We ran ωB97M-V/SMD//B3LYP-D4 on the aqueous cleavage of the Si-C bond of Si(OH)3-CH2OH (a cluster model of a low-k film, as made or after a plasma) by acid hydrolysis with H3O⁺ (1 M etchant, 3 more waters treated explicitly, associative channel, distinct from the lowest-lying path found) (remark: this method missed its lab check; probably too high, as the hydronium must stay beside the bond) and found that its ΔG‡(25 °C, largest rise from reactants or any earlier minimum) is 197.1 kJ mol⁻¹. We ran LAK on r2SCAN geometries on an O atom (bonded to 2 In and 2 Zn; 3.96 Å from the defect) at interstitial H (charge +1; as a hydroxyl; nearest metals Zn at 2.5 Å, In at 2.6 Å, Ga at 2.6 Å, In at 2.7 Å and In at 3.0 Å) in amorphous mixed oxide of indium, gallium and zinc in the atomic proportions 4:1:1 (remark: such values missed their lab check; a learned potential made the glass) and found that its C_Q(¹⁷O) is -2.20 MHz. When the reaction Mo(CO)6 → Mo(CO)5* + CO at a full inhibitor layer of butanoic acid (bound by nPrCOOH + OH* → C4H7O2* + H2O; 3.4 per nm²), less one molecule per cell, on a-SiO<sub>2</sub> (4.1 OH/nm²) (lateral cell area 1.45 nm², under 10 Pa of gas) is calculated with transition-state theory on optB88-vdW//r2SCAN+rVV10 (remark: not checked against measurements; one patch of a glass that a learned potential made; the slab has a lower form; with estimated vibrations), the log10[k(250 °C)/s⁻¹] for the adsorbed precursor state reacting is 0.8. We ran RPBE on r2SCAN+rVV10 geometries on one Bi atom on free-standing monolayer 1H-WS2 with two S vacancies, one in each face and as close as they can be (remark: the same calculation in r2SCAN+rVV10 missed its lab check) and found that its E<sub>TS</sub> (through-sheet penetration, free atom = 0) is 4.53 eV and its relative energy of the pass-through transition state (zero: adatom on pristine sheet) is 4.46 eV. When the formation of CCCC* and C2* from open-chain C6* on NiAl(110) terminated with both Al and Ni atoms (chain-C6: a chain of bare carbon atoms) is calculated with rev-vdW-DF2 (remark: this method missed its lab check), the transition-state energy relative to the adsorbed reactant is 1.16 eV. When the band of the rock of CH3 bonded to C (mixed with the rock of CH3 bonded to N; C-C stretch of CH3 bonded to C; the highest in wavenumber of 3 such; 4 modes per cell) at the reacting site after the step O-H* + Hf(NEtMe)4 → O-Hf(NEtMe)3* + HNEtMe on Si(100)-(2×1) surface made up of H–Si–Si–OH dimers with all OH groups on one side of the row (in-plane cell area of 1.2 nm²) is calculated with rev-vdW-DF2 (remark: the product may have lower forms), the intensity-weighted average harmonic wavenumber is 1057 cm⁻¹. When an O atom (neighbours Ga at 1.86 Å (which has 4 O), Ga at 1.87 Å (4 O), In at 2.23 Å (5 O)) in reduced-density amorphous InGaZnO<sub>4</sub> (ρ = 5.24 g cm⁻³) (quenched sample no. 3, free of defects) is calculated with LAK ΔSCF on r2SCAN geometries (remark: not checked against measurements; a learned potential made the glass), the XPS chemical shift ΔE<sub>b</sub> of the O 1s level relative to its mean in the defect-free film is 0.57 eV. When an extra Rh atom in hydrogenated amorphous silicon nitride (SiN:H) with 20% H (charge +3, Fermi level at mid-gap, mean over cells' lowest sites) is calculated with PBEsol on r2SCAN geometries (remark: not checked against measurements; the glass is a bond-switching model; the glass settled further in some cells; the guest binds to a flaw of the glass in some cells), the solution energy relative to bulk Rh is 5.89 eV and the insertion energy relative to an isolated Rh atom is -0.79 eV. When removal of one neutral hydrogen atom from IrHCl⁺ in vacuum to leave IrCl⁺ is calculated with ωB97M-V//ωB97X-D3(BJ) (remark: not checked against measurements), the ΔE of dissociation at 0 K is 2.79 eV. When aqueous Si-N scission of Si(OH)<sub>3</sub>-NH<sub>2</sub> (SiN cluster model) by 2 HF (3 additional explicit water molecules, 1 M preassociated etchant, associative pathway) is calculated with B3LYP-D4/C-PCM (remark: this method missed its lab check; ωB97M-V's Si-N barriers are far below those from measured etch rates), the Gibbs energy change at 25 °C on going from the structure at the foot of the ωB97M-V barrier to the one at its top is 13.2 kJ mol⁻¹. When tricarbonyl(cycloheptatriene)molybdenum adsorbed on a full inhibitor layer of butylphosphonic acid (bound by BuPO3H2 + OH* → PC4H10O3* + H2O; 5.4 per nm²), less one molecule per cell, on amorphous Al2O3 with 7.2 OH per nm² (1.11 nm² cell, gas at 10 Pa) is calculated with transition-state theory on r2SCAN+rVV10 (remark: not checked against measurements; one patch of a glass that a learned potential made; the reference layer relaxed to a lower form; the slab has a lower form; with estimated vibrations), the log10 θ<sub>eq</sub> of the intact molecule at 250 °C, neglecting reactions is -7.6. We ran a mean-field microkinetic model on RPBE//rev-vdW-DF2 (worse than guessing on published processes) on thermal ALD of Ni2Si on Ni-terminated δ-Ni2Si(100) (axes b < a < c) from Ni(tmeda)Cl2, then Si3H8 (doses: 10 Pa for 2 s then 100 Pa for 10 s, with 5 s purges, tmeda: tetramethylethylenediamine) (remark: this model missed its lab check; growth from the precursor alone may be false; the model has no sink for the precursor's carbon, so any that stays limits growth; some by-products' volatility is assumed; the precursor may be bound too weakly, as this method favours another spin; saturation is unsure, as dense layers rebuild the surface; self-limited growth, off the film's composition; the amount may depend on the film's assumed reach) and found that its net GPC (Ni, 100 °C) is 17 atoms/nm², its net GPC (Si, 100 °C) is 35 atoms/nm², its net GPC (Ni, 200 °C) is 20 atoms/nm², its net GPC (Si, 200 °C) is 40 atoms/nm², its net GPC (Ni, 300 °C) is 20 atoms/nm² and its net GPC (Si, 300 °C) is 40 atoms/nm². We ran HSE on the (301) symmetric tilt boundary about the [010] axis in rutile-phase TiO<sub>2</sub> (remark: not checked against measurements; may depend on the cell's size) and found that its work of separation of the interface is 1.78 J/m2. We ran r2SCAN+rVV10 on rescaled r2SCAN geometries on a neutral tantalum vacancy defect in Ta<sub>2</sub>C (ditantalum carbide) [P-3m1] (Δμ_Ta = 0 relative to the pure element) (remark: not checked against measurements) and found that its defect formation energy is 5.58 eV. When the aqueous cleavage of the Ge-O bond of Ge(GeH3)3-OH (a cluster model of germanium) by F⁻ (3 additional explicit water molecules, 1 M etchant, associative mechanism) is calculated with LC-ωPBE-D3(BJ)/SMD//B3LYP-D4 (remark: this method missed its lab check; no saddle was found, so a constrained structure stands in for it), the ΔG<sub>TS1</sub> relative to the sum of the isolated reactants (Ge–F bond making, T = 25 °C) is 62.7 kJ mol⁻¹. When CH<sub>3</sub>N(C)CH<sub>2</sub>CHCH<sub>2</sub> adsorbed on the Ni (111) facet is calculated with rev-vdW-DF2, the Bader charge on the adsorbate (net) is -0.41 e, the ΔΦ upon adsorption (1 adsorbate per 0.85 nm²) is -1.52 eV and the highest unscaled harmonic adsorbate frequency ω<sub>max</sub> is 3039 cm⁻¹.